Calculated properties

r2SCAN gives Ga2CuIr2MnTi2 (P-4m2, #115) a lattice constant a of 4.230 Å and a lattice constant c of 6.089 Å.